Computed values

## orthorhombic AlGe3Sb [Pnma], (100)-oriented surface
r2SCAN+rVV10 results
surface energy γ: 0.80 J m⁻²

## trigonal Be7MgO8 [P3m1], (11-20)-oriented surface
r²SCAN results
surface energy γ: 1.22 J m⁻²

## monoclinic ZnIr5NiLi3 [Cm], (201)-oriented surface, no spin
GGA-PBEsol results
surface energy γ: 1.75 J m⁻²

## rhombohedral Cu5Li2S5 [R3m], (0001)-oriented surface
r²SCAN results
surface energy γ: 0.34 J m⁻²